Calculated properties

* H_i near the SiO₂/Si₀.₇₅Ge₀.₂₅(001) interface, Si₀.₇₅Ge₀.₂₅ strained to Si, 8.3 Å from interface 1 toward the Si₀.₇₅Ge₀.₂₅ bulk, bonded to 1 Ge and 1 Si when q = +1, to 1 Si when q = -1: hybrid DFT (HSE06) (remark: one site in one model; shallow levels aren't counted) stable charge with the Fermi level at the VBM of Si0.75Ge0.25 1 e, stable charge with the Fermi level at the CBM of Si0.75Ge0.25 -1 e